Simulation summary

the gas-phase abstraction Ru(EtCp)2 + CH3 → Ru(cyclo[C(CH2CH2)CHCHCHCH])(EtCp) + CH4 by transition-state theory with Eckart tunneling on PW6B95-D3(BJ)//ωB97X-D3(BJ) (remark: not checked against measurements) -> log₁₀[k_∞(100 °C)/(cm³ molec⁻¹ s⁻¹)] -18.4, log₁₀[k_∞(200 °C)/(cm³ molec⁻¹ s⁻¹)] -17.5, log₁₀[k_∞(300 °C)/(cm³ molec⁻¹ s⁻¹)] -16.7, log₁₀[k_∞(400 °C)/(cm³ molec⁻¹ s⁻¹)] -16.2
Si(111), with one OH on each top Si atom, recoil ejection of H from the surface, H atom 0.01 Å below the topmost atom, with 1 H-O bond to the surface, recoil along the outward surface normal, 1.15 nm² cell, 0 K by r2SCAN meta-GGA -> d(H–O) for the bond to the surface before the kick 0.97 Å, q(H) of the kicked atom (Bader partitioning, before recoil) 0.65 e, mean partial charge from Bader analysis on the oxygen attached to it before momentum transfer -1.46 e
4H-SiC, pair made of a C interstitial and the O interstitial (Cᵢ–Oᵢ), 4H polytype, charge +2, Cs symmetry, local vibrational mode: the 5th highest of 6 found about its light atoms, mostly of atoms other than the defect's C and O, in a phonon gap by r2SCAN meta-GGA (remark: its lab check passed, but had no case like this; further local modes may be missing) -> harmonic isotope shift ν(¹³C) − ν(¹²C) for one C neighbor 1.39 Å from the defect's C -14.2 1/cm
Sc₃As₂ (space group No. 62), DFT-r2SCAN optimised structure, b_0 < a_0 < c_0 by DFT (PBEsol) -> areal ballistic conductance for transport normal to the (001) plane 0.148 ×10¹⁵ S/m², areal ballistic conductance for transport normal to the (100) plane 0.147 ×10¹⁵ S/m², areal ballistic conductance for transport normal to the (010) plane 0.336 ×10¹⁵ S/m², areal ballistic conductance for transport normal to the (110) plane 0.304 ×10¹⁵ S/m², areal ballistic conductance for transport normal to the (101) plane 0.154 ×10¹⁵ S/m², areal ballistic conductance for transport normal to the (011) plane 0.327 ×10¹⁵ S/m²
Mg-substituted polar orthorhombic Hf₀.₅Zr₀.₅O₂ with Mg on 9.38% of cation sites and 4.69% of the O sites vacant to compensate it, no applied stress, random alloy modelled by one Zr₁₅Hf₁₄Mg₃O₆₁ SQS, single-domain, axis convention: 1 the longest axis, 3 parallel to P on the fluorite-referenced branch by r2SCAN meta-GGA (remark: not checked against measurements) -> elastic constant C11 313 GPa, elastic constant C22 369 GPa, elastic constant C33 368 GPa, elastic constant C23 120 GPa, elastic constant C13 96 GPa, elastic constant C12 124 GPa
YAG (Y₃Al₅O₁₂), Mg interstitial (Mgᵢ) by r2SCAN meta-GGA -> Mg–O nearest-neighbour bond length for charge +2 1.84 Å
ZrO₂ (polar orthorhombic, No. 29) doped with Sc and Ta on 12.5% and 12.5% of the cation sites respectively, zero stress, single Zr₂₄Sc₄Ta₄O₆₄ SQS, homogeneous polarization switching via Pbcm, O ions crossing the cation planes by r2SCAN+rVV10 (remark: this method missed its lab check; real films switch at far lower fields) -> forward-switching intrinsic E_c, from the steepest gradient of the energy–polarization path 15.4 MV/cm, intrinsic switching field from the maximum slope of the energy path, backward 14.5 MV/cm
bare Ru(0001), reaction SiMe2(C2H4CF3)(NMe2) → SiMe2(C2H4CF3)* + NMe2* (SiMe2(C2H4CF3)(NMe2) = (dimethylamino)dimethyl(3,3,3-trifluoropropyl)silane), 1.01 nm² cell by r2SCAN+rVV10 (remark: crowded by its periodic images) -> d_TS(Si–N) of the bond cleaved in the reaction 1.97 Å, TS imaginary frequency (lower bound) 80 1/cm
InGaZnO₄ in the amorphous state, In atom (bonded to 5 O; to 6 O without the defect; 2.33 Å from the defect) at an O vacancy (charge +2; the missing O was bonded to 2 In and 1 Zn; nearest metals Zn at 2.0 Å, In at 2.1 Å, In at 2.3 Å, Zn at 2.7 Å and Zn at 3.1 Å) by r2SCAN meta-GGA (remark: such values missed their lab check, which had only other elements; a learned potential made the glass) -> C_Q (e²qQ/h) of ¹¹⁵In -260 MHz, EFG asymmetry parameter η 0.42
amorphous SiO₂ with 4.1 OH/nm², reaction C3H9Si* + H2O → C3H10OSi + H* at a full inhibitor layer of (dimethylamino)trimethylsilane (bound by SiMe3(NMe2) + H* → SiC3H9* + C2H7N; 2.8 per nm²), 1.45 nm² supercell, gas pressure 10 Pa by transition-state theory on r2SCAN+rVV10 (remark: this method missed its lab check on layers' densities and losses; one patch of a glass that a learned potential made; the slab has a lower form) -> Arrhenius E_a of the reaction from the adsorbed state at 250 °C 1.67 eV, log10 of the attempt frequency for reaction from the adsorbed state in s⁻¹ at 250 °C 11.5, decadic logarithm of the rate coefficient in s⁻¹ for reaction out of the adsorbed state at 250 °C -4.6, log10(k_rev/s⁻¹) at 250 °C -1.4, lg of the reactive collision probability at the surface at 250 °C -15.4
amorphous Ga-Zn-O with Ga:Zn = 5:1, Ga atom (neighbours O at 1.83, 1.83, 1.89 and 1.92 Å; nearest metal Zn at 2.85 Å; 4.58 Å from the defect) at an O vacancy holding one H (charge 0; as H on metal; the missing O was bonded to 3 Ga; nearest metals Ga at 1.3 Å, Ga at 1.7 Å, Ga at 2.8 Å, Ga at 3.3 Å and Ga at 3.5 Å) by LAK on r2SCAN geometries (remark: not checked against measurements; a learned potential made the glass; the isotropic part lacks core polarization; this form is never the stable one in HSE06) -> isotropic component of the ⁶⁹Ga hyperfine coupling tensor 73.9 MHz, smallest-magnitude ⁶⁹Ga A-tensor principal value 69.5 MHz, ⁶⁹Ga hyperfine tensor eigenvalue of second-largest magnitude 70.0 MHz, largest-magnitude principal value of the ⁶⁹Ga hyperfine tensor 82.2 MHz
clean (110) surface of tungsten, reaction MoCl5 → MoCl4* + Cl* at a full inhibitor layer of trichloro(propyl)silane (bound by Si(nPr)Cl3 → SiC3H7* + 3 Cl*; 1.3 per nm²), 1.48 nm² supercell, gas pressure 10 Pa by transition-state theory on rev-vdW-DF2//r2SCAN+rVV10 (remark: not checked against measurements; from a constrained structure, not a true saddle; the inhibitors move aside, over an unknown barrier; with estimated vibrations) -> lg of the reactive collision probability at the surface at 400 °C 0.0
hexagonal La2O3 (space group P-3m1), Cr on La's site by HSE06 hybrid DFT (remark: a charge may not be stable; this method missed its lab check on levels) -> ZPL (h⁺ capture at q = 0) 2.84 eV, structural relaxation energy after a defect of charge 0 captures a hole 1.60 eV, mean energy of the phonons coupled to hole capture by a centre of charge 0 66 meV, lower bound on the Huang–Rhys factor S for hole capture in charge state 0 24.3, classical barrier ΔE_b for non-radiative hole capture in the 0 charge state 0.24 eV, PL band maximum ħω_max for radiative capture of a VBM hole in charge state 0 1.24 eV
Si₂₇C₁₈O₄₅H₅₄ model of organosilicate glass (SiCOH) with a methyl-to-silicon ratio of 2:3, reaction Si-O + H2O → Si-OH + H-O of one molecule with one Si-O bond, at the bond giving the lowest saddle point located by rev-vdW-DF2 on r2SCAN+rVV10 geometries (remark: barely checked against measurements; the glass is a bond-switching model; probably about 0.2 eV too low, to judge by coupled cluster on molecules) -> activation energy relative to the molecule's lowest-energy state next to the bond 1.28 eV
CHNH₂(a) → NH₂(a) + CH(a) on the iridium (111) surface by r2SCAN+rVV10//rev-vdW-DF2 (remark: not checked against measurements) -> reaction energy relative to isolated adsorbed species, without coadsorbate interactions -0.38 eV
NiCp2 adsorbed on Ni-terminated δ-Ni2Si(100) (axes b < a < c) by detailed balance with unit sticking on r2SCAN+rVV10//rev-vdW-DF2 (remark: the same calculation in rev-vdW-DF2 missed its lab check on binding energies) -> log10(k_des/s⁻¹) at 200 °C 1.4, log10(k_des/s⁻¹) at 300 °C 4.3, log10(k_des/s⁻¹) at 400 °C 6.3